First-principles data

According to ωB97M-V/SMD//B3LYP-D4, hydrolytic cleavage of the silicon–oxygen bond of the SiO2 model compound Si(OH)F2-OSiH3 facilitated by aqueous H3PO4 (extra explicit waters: 3, etchant: 1 M, mechanism: associative) (remark: this method missed its lab check; the change with temperature is unreliable) has a Gibbs energy of activation at 80 °C taken as the largest increase from the reactants or any preceding minimum of 71.7 kJ mol⁻¹, a common logarithm of the transition-state theory (TST) rate per bond per second in 1 molar etchant at 80 °C of 2.3, a Gibbs energy of activation at 160 °C taken as the largest increase from the reactants or any preceding minimum of 89.6 kJ mol⁻¹ and a common logarithm of the transition-state theory (TST) rate per bond per second in 1 molar etchant at 160 °C of 2.1.
According to ωB97M-V/SMD//B3LYP-D4, the aqueous cleavage of the Si-N bond of Si(NH2)2(OH)-NHSiH3 (a cluster model of silicon nitride) by HF2⁻ with NH4⁺ (3 further explicit waters, etchant at 1 mol/L, its parts already together, associative path) (remark: this method missed its lab check; the change with temperature is unreliable; probably overstates the barrier, as another protonated group would leave first; ωB97M-V's Si-N barriers are far below those from measured etch rates) has a Gibbs energy of activation at 80 °C taken as the largest increase from the reactants or any preceding minimum of 40.8 kJ mol⁻¹ and a lg(k/s⁻¹) per bond from Eyring theory at 80 °C and c(preassociated etchant) = 1 mol/L of 6.8.
At the ωB97M-V/SMD//B3LYP-D4 level, H2O2-mediated Ta–O bond scission in the Ta2O5 model cluster TaO(OH)2-OTaO(OH)2 in water without cleavage of the etchant's O–O bond (3 added explicit waters, c(etchant) = 1 mol/L, via initial addition of the new group to the metal) (remark: this method missed its lab check; the change with temperature is unreliable; the metal has fewer neighbors than in many solids, so may react far more easily than its film; the metal may hold too few waters; ωB97M-V's barriers on metals are below measured ones; forms with a further bridge, which can be much lower, were left out) shows a Gibbs energy of activation at 80 °C taken as the largest increase from the reactants or any preceding minimum of 62.1 kJ mol⁻¹ and a common logarithm of the transition-state theory (TST) rate per bond per second in 1 molar etchant at 80 °C of 3.7.
According to ωB97M-V/SMD//B3LYP-D4, the cleavage of the Ge–O bond by HF in water for the GeCl3-OGeH3 cluster model of GeO2 (extra explicit waters: 3, etchant: 1 M, mechanism: associative) (remark: this method missed its lab check; the change with temperature is unreliable) has a Gibbs energy of activation at 80 °C taken as the largest increase from the reactants or any preceding minimum of 54.4 kJ mol⁻¹ and a common logarithm of the transition-state theory (TST) rate per bond per second in 1 molar etchant at 80 °C of 4.8.
At the ωB97M-V/SMD//B3LYP-D4 level, the wet chemical oxidation of the Si-Ge bond in SiGe (cluster model SiH(SiH3)2-GeH3) by HO2⁻ in water (explicit solvation by 3 extra waters, 1 molar etchant, oxidation in more than one elementary step) (remark: this method missed its lab check; the change with temperature is unreliable; ωB97M-V's barriers for Ge and SiGe are far above those from measured etch rates) shows a Gibbs energy of activation at 80 °C taken as the largest increase from the reactants or any preceding minimum of 59.4 kJ mol⁻¹ and a common logarithm of the transition-state theory (TST) rate per bond per second in 1 molar etchant at 80 °C of 4.1.
According to ωB97M-V/SMD//B3LYP-D4, neutral aqueous hydrolysis of GeH(SiH3)2–SiH3 (a cluster mimicking SiGe) at the Ge–Si bond (adduct-free direct route in pure H₂O, 3 explicit waters in addition to the reactants) (remark: this method missed its lab check; the change with temperature is unreliable; ωB97M-V's barriers for Ge and SiGe are far above those from measured etch rates) has a Gibbs energy of activation at 80 °C taken as the largest increase from the reactants or any preceding minimum of 209.5 kJ mol⁻¹, a log10 of the Eyring rate constant per bond (s⁻¹) in pure water at 80 °C of -18.1, a Gibbs energy of activation at 160 °C taken as the largest increase from the reactants or any preceding minimum of 221.9 kJ mol⁻¹ and a log10 of the Eyring rate constant per bond (s⁻¹) in pure water at 160 °C of -13.8.
According to ωB97M-V/SMD//B3LYP-D4, the aqueous cleavage of the Si-F bond of Si(OH)F2-F by OH⁻ (3 further explicit waters, etchant at 1 mol/L, associative path) (remark: this method missed its lab check; the change with temperature is unreliable) has a Gibbs energy of activation at 80 °C taken as the largest increase from the reactants or any preceding minimum of 52.1 kJ mol⁻¹ and a common logarithm of the transition-state theory (TST) rate per bond per second in 1 molar etchant at 80 °C of 5.2.
At the ωB97M-V/SMD//B3LYP-D4 level, the aqueous cleavage of the Si-O bond of Si(OH)3-OCH3 (a cluster model of deposited SiO2) by HF (3 further explicit waters, etchant at 1 mol/L, associative path) (remark: this method missed its lab check; the change with temperature is unreliable) shows a Gibbs energy of activation at 80 °C taken as the largest increase from the reactants or any preceding minimum of 74.4 kJ mol⁻¹ and a common logarithm of the transition-state theory (TST) rate per bond per second in 1 molar etchant at 80 °C of 1.9.
At the ωB97M-V/SMD//B3LYP-D4 level, the aqueous cleavage of the Si-C bond of Si(OH)3-CH2SiH3 (a cluster model of SiC or SiCO) by HF (2 further explicit waters, etchant at 1 mol/L, dissociative path) (remark: this method missed its lab check; the change with temperature is unreliable) shows a Gibbs energy of activation at 80 °C taken as the largest increase from the reactants or any preceding minimum of 169.9 kJ mol⁻¹ and a common logarithm of the transition-state theory (TST) rate per bond per second in 1 molar etchant at 80 °C of -12.3.
At the ωB97M-V/SMD//B3LYP-D4 level, Si–O bond cleavage in Si(OH)2F-OSiH3 (SiO2 cluster model) by HO2⁻ in aqueous solution with the anion's O–O bond left intact (extra explicit waters: 3, etchant: 1 M, mechanism: associative) (remark: this method missed its lab check; the change with temperature is unreliable) shows a Gibbs energy of activation at 80 °C taken as the largest increase from the reactants or any preceding minimum of 68.0 kJ mol⁻¹ and a common logarithm of the transition-state theory (TST) rate per bond per second in 1 molar etchant at 80 °C of 2.8.
According to ωB97M-V/SMD//B3LYP-D4, the wet chemical oxidation of the Ge-Si bond in SiGe (cluster model GeF3-SiH3) by HO2⁻ in water (explicit solvation by 3 extra waters, 1 molar etchant, oxidation in more than one elementary step) (remark: this method missed its lab check; the change with temperature is unreliable; ωB97M-V's barriers for Ge and SiGe are far above those from measured etch rates) has a Gibbs energy of activation at 80 °C taken as the largest increase from the reactants or any preceding minimum of 78.5 kJ mol⁻¹ and a common logarithm of the transition-state theory (TST) rate per bond per second in 1 molar etchant at 80 °C of 1.3.
At the ωB97M-V/SMD//B3LYP-D4 level, the Si-Si bond-breaking attack of HF2⁻(aq) on the Si(OH)3-SiH3 cluster model of silicon (extra explicit waters: 6, etchant: 1 M, mechanism: associative) (remark: this method missed its lab check; the change with temperature is unreliable) shows a Gibbs energy of activation at 80 °C taken as the largest increase from the reactants or any preceding minimum of 74.0 kJ mol⁻¹ and a common logarithm of the transition-state theory (TST) rate per bond per second in 1 molar etchant at 80 °C of 1.9.
At the ωB97M-V/SMD//B3LYP-D4 level, the combined attack of H3PO4 and H3O⁺ on a SiF3-OSi(OH)3 cluster representing SiO2 with Si–O bond rupture in aqueous medium (associative route in 1 M pre-associated etchant with 3 extra explicit solvent waters) (remark: this method missed its lab check; the change with temperature is unreliable) shows a Gibbs energy of activation at 80 °C taken as the largest increase from the reactants or any preceding minimum of 62.9 kJ mol⁻¹, a lg(k/s⁻¹) per bond from Eyring theory at 80 °C and c(preassociated etchant) = 1 mol/L of 3.6, a Gibbs energy of activation at 160 °C taken as the largest increase from the reactants or any preceding minimum of 81.2 kJ mol⁻¹ and a lg(k/s⁻¹) per bond from Eyring theory at 160 °C and c(preassociated etchant) = 1 mol/L of 3.2.
At the ωB97M-V/SMD//B3LYP-D4 level, H3O⁺-assisted Si–O bond cleavage by H3PO4 in the low-k organosilicate cluster model Si(OSiH3)2(CH3)-OSiH3 in aqueous solution (1 M pre-complexed etchant, +3 explicit H2O, direct reaction, no adduct formed) (remark: this method missed its lab check; the change with temperature is unreliable) shows a Gibbs energy of activation at 80 °C taken as the largest increase from the reactants or any preceding minimum of 81.8 kJ mol⁻¹, a lg(k/s⁻¹) per bond from Eyring theory at 80 °C and c(preassociated etchant) = 1 mol/L of 0.8, a Gibbs energy of activation at 160 °C taken as the largest increase from the reactants or any preceding minimum of 97.5 kJ mol⁻¹ and a lg(k/s⁻¹) per bond from Eyring theory at 160 °C and c(preassociated etchant) = 1 mol/L of 1.2.
At the ωB97M-V/SMD//B3LYP-D4 level, the aqueous cleavage of the In-N bond of [In(OH)3-NH2]⁻ (a cluster model of InN in an alkali) by H3PO4 (3 further explicit waters, etchant at 1 mol/L, a path on which the metal first binds the new group) (remark: this method missed its lab check; the change with temperature is unreliable; the metal has fewer neighbors than in many solids, so may react far more easily than its film; the metal may hold too few waters; ωB97M-V's barriers on metals are below measured ones) shows a Gibbs energy of activation at 80 °C taken as the largest increase from the reactants or any preceding minimum of 49.9 kJ mol⁻¹, a common logarithm of the transition-state theory (TST) rate per bond per second in 1 molar etchant at 80 °C of 5.5, a Gibbs energy of activation at 160 °C taken as the largest increase from the reactants or any preceding minimum of 50.2 kJ mol⁻¹ and a common logarithm of the transition-state theory (TST) rate per bond per second in 1 molar etchant at 160 °C of 6.9.
At the ωB97M-V/SMD//B3LYP-D4 level, the acid hydrolysis of the Si–Br bond in SiH2(SiH3)–Br (a cluster model of halogen-etched silicon) by H3O⁺ in aqueous solution (extra explicit waters: 3, etchant: 1 M, mechanism: associative) (remark: this method missed its lab check; the change with temperature is unreliable; rough, as its top isn't a saddle; probably too high, as the hydronium must stay beside the bond) shows a Gibbs energy of activation at 80 °C taken as the largest increase from the reactants or any preceding minimum of 65.4 kJ mol⁻¹, a common logarithm of the transition-state theory (TST) rate per bond per second in 1 molar etchant at 80 °C of 3.2, a Gibbs energy of activation at 160 °C taken as the largest increase from the reactants or any preceding minimum of 81.7 kJ mol⁻¹ and a common logarithm of the transition-state theory (TST) rate per bond per second in 1 molar etchant at 160 °C of 3.1.